Computed values

| formula | symmetry | system | method | r_min(Pt–As), charge state q = -2 [Å] | off-centre displacement of the Pt atom at charge -2 [Å] | r_min(Pt–Al), charge state q = -3 [Å] | off-centre displacement of the Pt atom at charge -3 [Å] |
|---|---|---|---|---|---|---|---|
| Al3As4In | P-43m | Pt substituting for In (Pt_In), atomically ordered alloy | HSE06 | 2.45 | 0.01 | 2.46 | 0.55 |